Computed values

[r2SCAN+rVV10] bare W(110), reaction Mo(PhEt)2 → C16H19Mo* + H* (by C-H scission; Mo(PhEt)2 = bis(ethylbenzene)molybdenum) at a full inhibitor layer of (dimethylamino)trimethylsilane (bound by SiMe3(NMe2) → SiC5H14N* + ½ H2; 2.0 per nm²), less one molecule per cell,, 1.48 nm² cell (remark: not checked against measurements): activation barrier (from the adsorbed state) = 0.06 eV
[LAK on r2SCAN geometries] a-InGaZnO4 obtained at a quenching rate of 3 K ps⁻¹, O atom (bonded to 1 In, 1 Ga and 2 Zn at 1.86 to 2.15 Å), quenched sample no. 3, free of defects (remark: such values missed their lab check; a learned potential made the glass): quadrupole coupling C_Q of ¹⁷O = 2.70 MHz
[transition-state theory on optB88-vdW//r2SCAN+rVV10] bare Mo(110), reaction MoO2Cl2 → MoO2Cl* + Cl* at a full inhibitor layer of ethanethiol (bound by EtSH → C2H5S* + ½ H2; 5.9 per nm²), less one molecule per cell,, 1.54 nm² cell, gas at 10 Pa (remark: not checked against measurements; from a constrained structure, not a true saddle; the rate leaves out the wait in a deeper state, so may be far too fast; the top may be a constrained point on the way into the layer; with estimated vibrations): log10 of the reverse rate constant in s⁻¹ (400 °C) = -3.9, log10 of the reaction probability per collision (400 °C) = 0.0
[B2GP-PLYP-D3(BJ)//ωB97X-D3(BJ)] gaseous Rh(OAc)2⁻, singlet, anion of: bis(acetato)rhodium: electronic energy of the triplet relative to the singlet = 0.29 eV
[PBE0-D3(BJ)/SMD//B3LYP-D4] the aqueous cleavage of the Si-O bond of Si(OSiH3)2(NH2)-OSiH3 (a cluster model of silicon oxynitride) by OH⁻, 3 further explicit waters, etchant at 1 mol/L, associative path (remark: this method missed its lab check): Gibbs energy of the reactant complex relative to the separated reactants (25 °C) = 36.7 kJ/mol, Gibbs energy of the first transition state relative to the separated reactants (Si-O forms, 25 °C) = 51.7 kJ/mol, Gibbs energy of the intermediate relative to the separated reactants (adduct, 25 °C) = 4.5 kJ/mol, Gibbs energy of the second transition state relative to the separated reactants (Si-O breaks, 25 °C) = 32.4 kJ/mol, Gibbs energy of the product complex relative to the separated reactants (25 °C) = -21.0 kJ/mol
[ωB97M-V//ωB97X-D3(BJ)] the gas-phase dissociative ionization e⁻ + ZrF(NMe2) → Zr(NMe2) + F⁺ + 2 e⁻ (remark: not checked against measurements; a ground state's spin is unsure): thermochemical threshold energy at 0 K = 24.03 eV
[HSE06-D3(BJ)//r2SCAN+rVV10 with a CCSD(T) cluster correction] amorphous SiO2 with 4.1 OH per nm², etch step (*O)2SiF2 + CH3F(g) → (*O)SiF3 + *OCH3 (CH3F breaking the Si-O back bond; once the site has reacted with 1 HF), at the Si that starts bonded to F at 1.57, F at 1.58, O at 1.60 and O at 1.61 Å, whose 1.61 Å bond breaks, 1.45 nm² cell (remark: r2SCAN+rVV10 missed its lab check on barriers; one patch of a glass that a learned potential made; one site of one small amorphous model; the surface is metastable, as it has a lower form): activation barrier (from the adsorbed state) = 2.61 eV, transition-state energy (relative to the separated reactants) = 2.25 eV, reverse barrier = 2.70 eV, overall barrier (largest rise from any state to a later one) = 2.61 eV
[PBE0-D3(BJ)] gas-phase reaction TaF4(OiPr) → TaF3(OiPr) + F: Ta-F distance to the leaving ligand in the reactant = 1.885 Å, total Wiberg-Mayer bond order to the leaving ligand = 0.76, relaxed force constant of the bond that breaks = 390 N/m, Bader charge on the leaving ligand in the reactant = -0.69 e, electronic dissociation energy to unrelaxed fragments = 666 kJ/mol
[LDA on r2SCAN+rVV10 geometries] freestanding (112)-oriented tetragonal HfO2 (P42/nmc) thin film with a thickness of 4 cation layers, pristine surface, indexed using lattice parameters 3.6, 3.6 and 5.2 Å (remark: not checked against measurements): energy of the crystal that it was cut from relative to the bulk monoclinic (P21/c) phase = 114.6 meV per cation
[B2GP-PLYP-D3(BJ)//ωB97X-D3(BJ)] gas-phase ion-pair dissociation e⁻ + GeH(OH)2 → Ge(OH)2⁺ + H⁻ + e⁻ (remark: not checked against measurements): thermochemical threshold energy at 0 K = 10.19 eV
[harmonic transition-state theory on optB88-vdW//rev-vdW-DF2] dissociation of adsorbed SiClI2 into adsorbed SiI2 and Cl on Si/Ti-terminated C54 TiSi2(131) (a < b < c setting) (remark: the same calculation in rev-vdW-DF2 missed its lab check on barriers; no saddle, and the path may rise further): log10 of the forward rate constant in s⁻¹ (200 °C) = 11.4, log10 of the forward rate constant in s⁻¹ (300 °C) = 11.5, log10 of the forward rate constant in s⁻¹ (400 °C) = 11.6, log10 of the backward rate constant in s⁻¹ (300 °C, per site at unit coverages) = 7.6
[optB88-vdW//rev-vdW-DF2] the reaction CuO(hfac)* → CuO* + hfac* on Cu(111), hfac: hexafluoroacetylacetonate (remark: this method puts whole depositions too far uphill): reaction energy (each species adsorbed separately) = 0.91 eV
[PBE0-D3(BJ)] gas-phase reaction Al(OiPr)3 → Al(OH)(OiPr)2 + propene (remark: not checked against measurements): reaction enthalpy at 298 K = 67.0 kJ/mol, reaction entropy at 298 K and 1 bar = 194 J/(mol K)
[optB88-vdW//rev-vdW-DF2] reaction 6 Al(CH3CH(CH2)CH3)3(g) + 1/2 [ScBr3]2(g) → Al3Sc(s) + 3 Al(CH3CH(CH2)CH3)2Br(g) + 12 CH3C(CH2)CH3(g) + 6 H2(g) (remark: this method missed its lab check, putting depositions too far uphill): electronic reaction energy = 8.71 eV, reaction free energy with each gas at 1 bar (200 °C) = -3.23 eV, reaction free energy with each gas at 1 bar (300 °C) = -5.36 eV, reaction free energy with each gas at 1 bar (400 °C) = -7.49 eV
[ωB97M-V/SMD//B3LYP-D4 with no outer waters and a literature proton hydration energy] aqueous [FeF2(H2O)4]⁺/[FeF2(H2O)4] redox couple (remark: this method missed its lab check; the method's mean absolute error on like measurements is 0.49 V): standard reduction potential vs SHE = 0.80 V
[RPBE//r2SCAN+rVV10] mono-Br-terminated Si(100)-(2×1) (one Br bonded to each dimer atom), etch step (*Si)2SiBr2 → the surface without it + SiBr2(g) (SiBr2 leaving; once the site has reacted with 1 HBr), surface unit cell of 1.18 nm² (remark: r2SCAN+rVV10 missed its lab check on desorption; includes the strain of a crowded layer): reaction energy (to the separated products) = 0.36 eV, desorption energy of the gaseous product = -0.44 eV
[r2SCAN-D4/SMD//B3LYP-D4] the aqueous cleavage of the Al-O bond of Al(OH)2(H2O)-OAl(OH)2(H2O) (a cluster model of Al2O3) by OH⁻, 3 further explicit waters, etchant at 1 mol/L, hydrolysis (remark: this method missed its lab check; the metal has fewer neighbors than in many solids, so may react far more easily than its film; the metal may hold too few waters; ωB97M-V's barriers on metals are below measured ones; forms with a further bridge, which can be much lower, were left out): Gibbs energy barrier at 25 °C (largest rise from the reactants or any minimum reached first) = 27.1 kJ/mol, log10 of the Eyring rate per bond in s⁻¹ (25 °C, 1 mol/L of etchant) = 8.0
[HSE06 + transition-state theory with r2SCAN prefactors] an O vacancy in amorphous In-Ga oxide (In:Ga = 1:2), 180-atom sample no. 4 (remark: a learned potential made the glass; not checked against measurements; corrected for the glass's own relaxation): log10 of the defect's diffusivity in cm²/s (charge +2, at 100 °C) = -17.9, log10 of the defect's diffusivity in cm²/s (charge +2, at 200 °C) = -14.4, log10 of the defect's diffusivity in cm²/s (charge +2, at 300 °C) = -12.2, log10 of the defect's diffusivity in cm²/s (charge +2, at 400 °C) = -10.7
[ωB97M-V//r2SCAN+rVV10] HCl on β-Si3N4(0001) with 6.0 F and 6.0 NH per nm², undissociated, 0.67 molecules/nm² (remark: not checked against measurements): adsorption energy (negative if bound) = -0.25 eV
[TASK] S vacancy near the interface of amorphous HfO2 on monolayer MoS2, in monolayer MoS2, 1.5 Å from interface 2, coordinated by 3 Mo (remark: one site in one model; a broken-symmetry spin state; the same calculation in HSE06 missed its lab check): effective correlation energy U (charge 0) = 1.27 eV, effective correlation energy U (charge -1) = 0.52 eV
[PBE0-D3(BJ)/SMD//B3LYP-D4 with 12 explicit outer waters] dissociation of [RuO2(OH)(H2O)2]⁺ into [RuO(OH)4] and H⁺ in aqueous solution (remark: the same calculation in ωB97M-V/SMD missed its lab check; the method's mean absolute error on like measurements is 2.2 log units; a closed shell was kept, though an open one is lower; a structure keeps a stray imaginary mode): pKa at 25 °C = 0.0
[HSE06 (partly with r2SCAN force constants) + T-matrix] 3C-SiC [F-43m], In on Si's site, charge -1 (remark: not checked against measurements; the defect's scattering is probably a little low; a weak resonance can come from the cell's size; from a small supercell, whose images affect the defect strongly): resonant phonon-scattering frequency = 4.4 THz
[GGA-PBEsol] Rh-substituting Mn at the [001] symmetric tilt Σ5 (310) grain boundary in CsCl-type RhAl, one impurity atom per 0.84 nm² (remark: not checked against measurements): Rice-Wang change in the work of separation per solute atom (negative if embrittling) (solute at its most stable site on either fracture surface) = -1.10 eV
[HSE] magnesium-doped ZrO2 in the polar Pca2_1 phase, Mg on 3.12% of cation sites with compensating V_O on 1.56% of O sites, cell and ions relaxed to zero stress, single Zr31MgO63 SQS cell, single-domain state, 1 along the long axis, 3 along P measured from the fluorite phase (remark: not checked against measurements): elastic constant C44 = 83 GPa, elastic constant C55 = 72 GPa, elastic constant C66 = 111 GPa